DFT results

According to PBEsol, the (010) surface of As1 Ga1 In1 P1 (Pm) (film thickness 18.3 Å) has a surface energy σ of 0.63 J m-2.
According to PET-MAD-S 1.6+D3(BJ) (machine-learned potential), the (11-20) surface of Al2 In1 N4 Sc1 (R-3m) (film thickness 7.7 Å) has a surface energy σ of 2.95 J m-2.
According to PBEsol, the (11-20) surface of Pd1 Pt1 Te2 (P-3m1) (film thickness 6.3 Å) has a surface energy σ of 0.58 J m-2.
At the PBEsol level, the (010) surface of NbWMo (Fmm2) (4.6 Å film) (remark: doubtful: it includes the strain energy of another functional's geometry) shows a surface energy σ of 2.99 J m-2.
According to MACE-MPA-0 (machine-learned potential), the (11-20) surface of Co1 Ir1 Ru1 (P3m1) (film thickness 5.3 Å) has a surface energy σ of 2.57 J m-2.
At the PBEsol level, the (11-20) surface of Ga2 N1 P1 (P3m1) (film thickness 7.0 Å) shows a surface energy σ of 0.42 J m-2.
According to TPSS, the (10-10) surface of wurtzite lithium iodide (film thickness 15.8 Å) (remark: doubtful: it includes the strain energy of another functional's geometry) has a surface energy σ of 0.11 J m-2.
At the SevenNet-0 (machine-learned potential) level, the (001) surface of Rh3 Te4 (C2/m) (film thickness 11.9 Å) shows a surface energy σ of 0.78 J m-2.
At the MACE-MPA-0 (machine-learned potential) level, the (010) surface of CoAgCu (P21/m) (6.7 Å film) shows a surface energy σ of 1.12 J m-2.
According to PBE, the (010) surface of BaNCSCl (P21/m) (6.9 Å film) (remark: doubtful: it includes the strain energy of another functional's geometry) has a surface energy σ of 0.26 J m-2.
At the r2SCAN+rVV10 level, the (001) surface of TiGe2O6 (C2) (17.6 Å film) (remark: doubtful: it includes the strain energy of another functional's geometry) shows a surface energy σ of 0.56 J m-2.
At the PET-OMAD-S (machine-learned potential) level, the (11-20) surface of Be1 Cd1 Se1 Te1 (P3m1) (film thickness 10.4 Å) shows a surface energy σ of 0.31 J m-2.
According to LDA, the (100) surface of Al2 As2 In1 Sb1 (Imm2) (film thickness 4.2 Å) (remark: doubtful: it includes the strain energy of another functional's geometry) has a surface energy σ of 0.64 J m-2.
According to PET-OMat-S (machine-learned potential), the (11-20) surface of N2 Nb1 Zr1 (P-6m2) (film thickness 4.6 Å) has a surface energy σ of 2.09 J m-2.
At the PBEsol level, the (001) surface of Cd2 Ni3 Sn2 (C2/m) (film thickness 9.8 Å) (remark: doubtful: it includes the strain energy of another functional's geometry) shows a surface energy σ of 1.05 J m-2.
Measurements on Fe (δ, Im-3m) find a mean surface energy of 1.91 J/m² (at melting point, in argon, zero creep). At the MEAM (force field) level, the (001) surface of bcc iron (Im-3m) (film thickness 8.5 Å) shows a surface energy σ of 2.51 J m-2.